DFT results

compound  symmetry  system  functional  remark  result
Cu  Fm-3m, cubic  suspended (111)-oriented film, 3.1 nm in thickness,, 15-atomic-layer slab, ordered O adsorption on the top side at a coverage of 9 × 10¹⁴ atoms/cm²  r2SCAN meta-GGA  magnetic here, unlike the bulk, perhaps spuriously; functionals differ widely on its moments  largest atomic magnetic moment 0.30 μB; lowest atomic magnetic moment (negative if opposed to the largest) 0.00 μB; net sum of the atomic magnetic moments (per 31-atom cell) 0.54 μB
TaN  P-6m2, hexagonal  suspended (0001)-oriented film, 3.03 nm in thickness,, 21 atomic planes, top and bottom surfaces terminated by tantalum  RPBE on rescaled r2SCAN geometries  functionals differ widely on its moments  largest atomic magnetic moment 0.00 μB
Os2Al3  I4/mmm, tetragonal  suspended 0.63 nm diameter [110]-oriented nanowire, 10 atoms per unit cell, composition Al6Os4  r2SCAN meta-GGA  magnetic here, unlike the bulk, perhaps spuriously; functionals differ widely on its moments; another spin state competes  largest atomic magnetic moment 0.10 μB; lowest atomic magnetic moment (negative if opposed to the largest) 0.00 μB; net sum of the atomic magnetic moments (per 10-atom cell) 0.40 μB
Ni2Al3  P-3m1, trigonal  suspended 0.42 nm diameter [0001]-oriented nanowire, 5 atoms per unit cell, composition Al3Ni2  r2SCAN meta-GGA  magnetic here, unlike the bulk, perhaps spuriously; another spin state competes  largest atomic magnetic moment 0.02 μB; lowest atomic magnetic moment (negative if opposed to the largest) -0.02 μB; net sum of the atomic magnetic moments (per 5-atom cell) 0.00 μB
Al3Ti  I4/mmm  free-standing 1.06 nm diameter [001] nanowire, D022 structure, 48 atoms per repeat, as Al36Ti12  r2SCAN meta-GGA  partly reconstructed from the ideal cut; magnetic here, unlike the bulk, perhaps spuriously; functionals differ widely on its moments; another spin state competes  largest atomic magnetic moment 1.07 μB; lowest atomic magnetic moment (negative if opposed to the largest) -0.93 μB; net sum of the atomic magnetic moments (per 48-atom cell) 1.72 μB